Computed values

| Compound | Symmetry | Method | Computed energy gap [eV] | lab value |
|---|---|---|---|---|
| BaGa2Te4 | I422 | r2SCAN+rVV10 | 0.76 | - |
| ZnFe2O4 | R-3 | r2SCAN+U | 3.32 | ZnFe2O4 (phase not stated): optical gap = 1.9 eV (absorption edge at 653 nm) |
| CaAgSF | Pccm | r²SCAN | 2.38 | - |
| β-Y2Si2O7 | - | HSE06 | 6.62 | - |